Q: What does r2SCAN with HSE06 band edges give for a Nb_{La} center in rhombohedral lanthanum aluminum oxide (R-3c) (in the growth that favours it most, with chemical potentials relative to the elements of -0.66 eV for Nb and -3.74 eV for La) (remark: not checked against measurements)?
A: The formation energy at the VBM for charge state +2 is -3.31 eV, the formation energy at the VBM for charge state +1 is -0.52 eV, the formation energy at the VBM for charge state 0 is 2.90 eV, the formation energy at the VBM for charge state -1 is 7.80 eV and the defect formation energy E^f for a mid-gap Fermi level is 2.00 eV.

Q: What does r2SCAN with HSE06 band edges give for Ca on In's site in InAl3As4 (P-43m) (an ordered alloy, in the growth that favours it most, with chemical potentials relative to the elements of -2.56 eV for Ca and -0.74 eV for In) (remark: not checked against measurements)?
A: The formation energy at the VBM for charge state -1 is 2.71 eV and the defect formation energy E^f for a mid-gap Fermi level is 1.63 eV.